NaScBi2O6 in R3, Te substituting for Bi (site 1 of 2), 25% Te; SCAN (remark: doubtful); total magnetization of the cell: 1 μB; maximum atom-resolved spin moment: 0.199 μB